DFT results

| compound | symmetry | method | calculated direct band gap [eV] |
|---|---|---|---|
| Ca2SnSiTe6 | P-1 | r2SCAN | 0.78 |
| TaNF₂ | Pmc2₁ | r²SCAN+rVV10 | 1.29 |